r2SCAN run on trigonal Al2C2HfV3 (space group P3m1) finished: lattice constant a = 2.982 Å, lattice constant c = 13.47 Å, density = 6.553 g/cm³, mean distance to the nearest neighbour = 2.231 Å
HSE06 run on Ca2LaCu (space group P4mm) finished: volume = 33.5 Å³/atom